Computed values

compound	symmetry	system	functional	remark	result
hydroxylated m-HfO2(-111) (2.3 terminal OH nm⁻², 2.3 bridging OH nm⁻²)	-	reaction Fe(CO)5 → Fe(CO)4* + CO (neutral ligand's displacement), lateral cell area of 1.31 nm²	transition-state theory on rev-vdW-DF2//r2SCAN+rVV10	not checked against measurements	log10 r (r in s⁻¹ per free site), from the gas phase at 1 Torr and 100 °C -9.3; log10 r (r in s⁻¹ per free site), from the gas phase at 1 Torr and 200 °C -7.3; log10 r (r in s⁻¹ per free site), from the gas phase at 1 Torr and 300 °C -5.9; log10 r (r in s⁻¹ per free site), from the gas phase at 1 Torr and 400 °C -4.9; log k (base 10, s⁻¹) referenced to the adsorbed state, T = 100 °C -3.9; log k (base 10, s⁻¹) referenced to the adsorbed state, T = 200 °C -0.3
Al,Ti-codoped t-Hf0.5Zr0.5O2 (P42/nmc) with 6.25% Al and 3.12% Ti on the cation sublattice and 1.56% of O sites vacant for charge compensation	-	no applied stress, one SQS realization with cell contents Zr15Hf14Al2TiO63	r2SCAN+rVV10	the tetragonal cell is distorted, and is tetragonal only on average	average effective coordination number of Ti 5.2; average bond distance of Ti to its bonded neighbors 1.931 Å; average effective coordination number of O 3.2; average bond distance of O to its bonded neighbors 2.100 Å
wurtzite AlN	P63mc	Hf on Al's site next to a vacancy of Al, charge +1, spin 3/2, about Cs symmetry, nucleus: N with 3 Al at 1.87 to 1.89 Å, with the most spin, mean of 2 alike	HSE06	the ground state is unsure	¹⁴N Fermi contact hyperfine constant 9.46 MHz; ¹⁴N anisotropic hyperfine constant b (A∥ = a + 2b) 12.5 MHz; quadrupolar coupling constant CQ for nitrogen-14 5.58 MHz; EFG asymmetry parameter η 0.02; spin-up minus spin-down electron count in the atom's Voronoi cell 0.838 electrons; s-projected spin magnetization within the atom's PAW sphere 0.021 electrons
W diffusion along the coincidence interface of Ru(0001) with Ti-terminated TiN(111)	-	matched at 16:13 surface cells, rotated by 13.9°, TiN strained by 0.3% and 0.3%	r2SCAN	this method missed its lab check; an idealized interface	segregation energy from the Ru lattice interior, most stable bulk site as reference (negative = stable segregation) -0.11 eV
m-zirconium(IV) oxide	-	tantalum–strontium defect pair (Ta_Zr–Sr_Zr), charge 0, spin 1/2, about C1 symmetry, nucleus: Zr with 7 O at 2.04 to 2.24 Å, 3.13 Å from the atom with the most spin	HSE06	this charge is never the stable one	⁹¹Zr nuclear quadrupole coupling constant (NQCC) -24.0 MHz; EFG asymmetry parameter η 0.23; spin-up minus spin-down electron count in the atom's Voronoi cell -0.005 electrons; s-projected spin magnetization within the atom's PAW sphere -0.001 electrons; atomic d spin population ρd (PAW sphere) -0.003 electrons
bare Mo(110)	-	band of the C-C stretch of CH2 bonded to C and two Mo (mixed with the wag of CH2 bonded to C and two Mo; one mode per cell) at the reacting site after the step Et* → CH2=CH2* + H* (earlier: Et is adsorbed alone), 1.1 nm² cell	r2SCAN+rVV10	such values missed their lab check in r2SCAN+rVV10; the product may have lower forms	ω_harm 958 cm⁻¹
α-aluminum(III) oxide	-	substitutional niobium impurity at the aluminum site (Nb_Al), M_tot = 0 μ_B at q = +2, M_tot = 1 μ_B at q = +1	HISS	-	ΔQ in the one-dimensional configuration coordinate diagram (+2/+1) 1.15 amu^½ Å; maximum ionic displacement between the +2 and +1 charge states 0.11 Å
(2×2)-O_fcc/Ir(111) at θ_O = 0.25	-	N atom (in C3CoNO4; bonded to O and Co, and to Ir of the surface) of reacted Co(CO)3(NO) (split into C2CoNO3 (on Ir) and CO (on Ir and O)), coverage = 0.98/nm2	PBEsol ΔSCF on r2SCAN+rVV10 geometries	not checked against measurements; other products may be lower	N 1s BE shift (adsorbate-free surface WF added, ref. N bound to O and Co in Co(CO)3(NO) gas) -2.60 eV
ruthenium	P63/mmc	F–F complex, with each F sitting off-centre in its own Ru vacancy,, 96-atom supercell, F–F distance 2.22 Å, site separation 2.65 Å, no common host neighbours, both F coordinated by 2 Ru	r2SCAN	this method missed its lab check on indium's pairs in Cu and Ag; may include binding to the vacancy beside F	E_bind (> 0 attractive, < 0 repulsive) 1.528 eV
gas-phase dissociation GaCl2(hfac)⁺ → GaCl(hfac)⁺ + Cl	-	hfac: hexafluoroacetylacetonato	ωB97M-V//ωB97X-D3(BJ)	not checked against measurements	dissociation energy (T = 0 K) 1.55 eV
gaseous MoO2Cl2(OMe2)	-	name: dichloro(dimethyl ether)dioxomolybdenum	G0W0@ωB97X-D3(BJ)//ωB97X-D3(BJ)	not checked against measurements	EB of occupied level 13 (numbered from the HOMO, degenerate levels grouped) 14.7 eV; EB of occupied level 14 (numbered from the HOMO, degenerate levels grouped) 15.0 eV; EB of occupied level 15 (numbered from the HOMO, degenerate levels grouped) 17.2 eV; EB of occupied level 16 (numbered from the HOMO, degenerate levels grouped) 17.3 eV; EB of occupied level 17 (numbered from the HOMO, degenerate levels grouped) 17.6 eV; EB of occupied level 18 (numbered from the HOMO, degenerate levels grouped) 22.3 eV
a-Ga-Zn-O (cation ratio Ga:Zn = 5:1)	-	Ga atom (with a share of the trapped electrons; neighbours O at 1.84, 1.97 and 1.98 Å; nearest metal Ga at 2.41 Å; 3.88 Å from the defect) at interstitial H (charge -1; as a hydroxyl; nearest metals Ga at 2.4 Å, Ga at 2.6 Å, Ga at 2.7 Å, Zn at 3.0 Å and Ga at 3.2 Å)	HSE06 on r2SCAN geometries	such values missed their lab check; a learned potential made the glass; metals trap two of the electrons	NQCC C_Q for Ga-71 -33.9 MHz; EFG asymmetry parameter η 0.50
hydrogen-covered AlN(000-1)	-	neutral Y atom on Al's site, 0.75 ML H (per top-layer atom), cell area 1.00 nm²	HSE06-D3(BJ)//r2SCAN+rVV10	its k-points omit Γ, so the gap may be too wide	calculated band gap of the slab model including surface states for Y located in the second atomic layer 3.89 eV; slab HOMO vs. E_vac with yttrium in the second atomic layer -4.56 eV; lowest unoccupied level of the slab with Y in the second atomic layer, relative to vacuum -0.67 eV
the gas-phase ligand exchange W(CH3)3Cl3 + Al(CH3)3 → W(CH3)4Cl2 + Al(CH3)2Cl	-	-	r2SCAN-D4//ωB97X-D3(BJ)	not checked against measurements	298 K activation enthalpy for the singlet channel measured from the separated-reactant asymptote -34.8 kJ/mol
6-atom Bi nucleus on an Al(111) substrate	-	without surface reaction	PBEsol	the same calculation in r2SCAN+rVV10 missed its lab check	E(heaped or upright) − E(flat-lying) 0.65 eV
gaseous Cu(C5H2F7N2)2 (C5H2F7N2 has SMILES N=C(C(F)=C([NH-])C(F)(F)F)C(F)(F)F)	-	from the crystal with space group P42/n, 4 formula units per primitive cell	r2SCAN on an unrelaxed geometry taken from a crystal	-	energy difference E(S = 3/2) minus E(S = 1/2) 188 kJ/mol
SiH2Cl2(ads) → SiH2Cl(ads) + Cl(ads) on CoSi2(111) (Si termination, Co precoverage 5.4 nm⁻²)	-	lateral cell area: 1.12 nm²	harmonic transition-state theory on r2SCAN+rVV10//rev-vdW-DF2	the same calculation in rev-vdW-DF2 missed its lab check on clean surfaces' barriers; may include the slab's own magnetism; the barrier may be far too high, as the path may not begin at the reactant's lowest pose; the program warned about an electronic state	log10 of the reverse rate coefficient in s⁻¹ per surface site at 300 °C, for unit coverages of the reacting species -7.9
clean silicon (111)-2×2 surface with adatoms	-	reaction Si3H8(g) → Si2H5* + SiH3* (dissociative adsorption; Si2H5 goes to the Si adatom and SiH3 to the Si rest atom) at an adatom and the nearest rest atom (bare Si and bare Si), lateral cell size 1.54 nm²	transition-state theory on HSE06-D3(BJ)//r2SCAN+rVV10	r2SCAN+rVV10 missed its lab check on barriers	log10 of the barrier-crossing rate in s⁻¹ per vacant site from the gas phase at 400 °C and 1 Torr 2.1; log10 of the barrier-crossing rate in s⁻¹ per vacant site from the gas phase at 600 °C and 1 Torr 1.8; log10 of the barrier-crossing rate in s⁻¹ per vacant site from the gas phase at 800 °C and 1 Torr 1.7; log10 of the barrier-crossing rate in s⁻¹ per vacant site from the gas phase at 1000 °C and 1 Torr 1.7; decadic logarithm of the unimolecular rate constant (s⁻¹) for reaction of the adsorbed complex at 400 °C 8.2; decadic logarithm of the unimolecular rate constant (s⁻¹) for reaction of the adsorbed complex at 600 °C 9.1
Zn-doped BAs (F-43m, 3.12% of B sites substituted, 1.1×10²¹ cm⁻³)	-	periodic neutral impurities, r2SCAN lattice of the undoped host, spin-orbit coupling neglected	HSE06 on r2SCAN geometries	not checked against measurements	rms hole–defect scattering matrix element of the dopant multiplied by supercell volume Ω, for q = 0.66 Å⁻¹ at 0.48 eV from the valence band maximum 120 eV Å³
bare, unpassivated (110) InP	-	F atom (bonded to In of the surface) of the adsorbed product of the step WF6 → WF5* + F*, coverage = 0.68/nm2	r2SCAN+rVV10	the product may have lower forms	adsorbate–surface F–In bond length 1.97 Å; vertical offset Δz from the highest non-H atom of the pre-adsorption surface 1.2 Å
clean In2O3(111) (bixbyite, space group Ia-3)	-	surface In atom (bonded to 4 O, and to Cl of the adsorbate; 0.8 Å below the adsorbate-free surface's top heavy atom) beside reacted TiCl4 (split into Cl3Ti (on In and O) and Cl (on In)), coverage = 0.56/nm2	r2SCAN ΔSCF on r2SCAN+rVV10 geometries	its lab check passed, but had no case like this; other products may be lower	In 3d5/2 binding energy shift relative to the substrate peak 0.24 eV; initial-state component of the In 3d5/2 binding energy shift with respect to the substrate line 0.17 eV; final-state component of the In 3d5/2 CLS (referenced to the substrate line) 0.07 eV
Ta_4 cluster on the clean RuAl(110) surface	-	most stable configuration found, no reaction with the surface	PBEsol	the same calculation in r2SCAN+rVV10 missed its lab check	binding energy per atom relative to isolated adatoms (positive = bound) -0.11 eV; energy to remove one atom from the cluster as an isolated adatom 0.03 eV; E_f/atom, referenced to the bulk metal 0.79 eV; binding energy per atom relative to free atoms (positive = bound) 8.15 eV; ΔE of fission into supported clusters of size 2 and 2 0.71 eV
wet-etch step in which H3PO4 in water breaks the W-O bond of the WO3 cluster model WO2(OH)-OWO2OH	-	4 additional explicit waters, etchant concentration 1 mol/L, via initial coordination of the entering group to the metal	ωB97M-V/SMD//B3LYP-D4	this method missed its lab check; B3LYP-D4 and ωB97M-V disagree, so the saddle may be misplaced; the metal has fewer neighbors than in many solids, so may react far more easily than its film; the metal may hold too few waters; ωB97M-V's barriers on metals are below measured ones; forms with a further bridge, which can be much lower, were left out	gas-phase ΔEel part of the activation Gibbs energy at 25 °C 111.9 kJ/mol; continuum solvation contribution to the Gibbs energy of activation at 25 °C -56.6 kJ/mol; zero-point energy contribution to the Gibbs free energy of activation at 25 °C -6.7 kJ/mol; thermal enthalpy part of the Gibbs energy barrier at 25 °C -4.7 kJ/mol; -TΔS term in the Gibbs free energy barrier at 25 °C 7.9 kJ/mol
cubic dysprosium sesquioxide	-	substitutional vanadium impurity at the dysprosium site, Wyckoff position 24d, coordinated by 6 O at an average distance of 2.28 Å	DD-RSH-CAM	-	dNN(V–O) at q = +2 1.73 Å; V off-site displacement, q = +2 0.22 Å; dNN(V–O) at q = +1 1.85 Å; V off-site displacement, q = +1 0.06 Å; dNN(V–O) at q = 0 2.04 Å; V off-site displacement, q = 0 0.01 Å